Task: estimate the rev-vdW-DF2 result for RuH(PF₂)(PF₃)₂(ads) → RuH(PF₂)(PF₃)(ads) + PF₃(ads) on Ru(0001) (remark: an earlier saddle may be higher).
Answer: ruthenium-phosphorus distance in the activated complex (bond being broken) 3.45 Å, magnitude of the imaginary frequency at the transition state in the rigid-slab approximation 73 cm⁻¹, q_Bader(ads) at the TS -0.60 e and ZPE correction to Ea,fwd -0.05 eV